Formula	Symmetry	Theory	Result
BaSrY4O8	Pmc21	r2SCAN	abs(CQ) for Sr 19.7 MHz; highest NQR transition frequency for Sr 3.19 MHz
Zn3MnCa2Ge4	P-4m2	r2SCAN	abs(CQ) for Mn 19.4 MHz; highest NQR transition frequency for Mn 5.83 MHz
Nb2TiB4	Immm	r2SCAN	abs(CQ) for Nb 26.3 MHz; highest NQR transition frequency for Nb 4.29 MHz
Fe4Sr2Ba2O11	Cmmm	r2SCAN+U	abs(CQ) for Sr 21.1 MHz; highest NQR transition frequency for Sr 3.50 MHz
GaBa2LiO4	P2_1/m	r2SCAN	abs(CQ) for Ga 10.0 MHz; highest NQR transition frequency for Ga 5.02 MHz
AuMgSr	P4/nmm	r2SCAN	abs(CQ) for Mg 0.791 MHz; highest NQR transition frequency for Mg 0.237 MHz
CdI2-type vanadium(II) chloride	P-3m1	r2SCAN+U+rVV10	abs(CQ) for Cl 4.03 MHz; highest NQR transition frequency for Cl 2.04 MHz
Cu2NiSc8	C2/m	r2SCAN	abs(CQ) for Cu 21.7 MHz; highest NQR transition frequency for Cu 11.3 MHz
brannerite-type MnV2O6	C2/m	r2SCAN+U	abs(CQ) for V 6.48 MHz; highest NQR transition frequency for V 1.37 MHz
In6ZnMg10	P-31m	r2SCAN	abs(CQ) for In 150 MHz; highest NQR transition frequency for In 23.2 MHz
Pt4BaGe	C2/m	r2SCAN	abs(CQ) for Ge 38.1 MHz; highest NQR transition frequency for Ge 5.94 MHz
Zn3Pd2Mg	C2/c	r2SCAN	abs(CQ) for Pd 40.8 MHz; highest NQR transition frequency for Pd 11.3 MHz
HfLaF7	P2_1	r2SCAN	abs(CQ) for Hf 268 MHz; highest NQR transition frequency for Hf 54.2 MHz
Ga2In4Sr	Cmmm	r2SCAN	abs(CQ) for Ga 5.35 MHz; highest NQR transition frequency for Ga 2.92 MHz
TiZr8Hf2	C2/m	r2SCAN	abs(CQ) for Ti 15.0 MHz; highest NQR transition frequency for Ti 3.20 MHz
VTiNaO5	C2/c	r2SCAN	abs(CQ) for Ti 65.2 MHz; highest NQR transition frequency for Ti 13.9 MHz; vanadium electric field gradient (Vzz) -1.45 ×10²¹ V/m²; asymmetry parameter of the electric field gradient at V 0.89; abs(CQ) for V 1.82 MHz; highest NQR transition frequency for V 0.357 MHz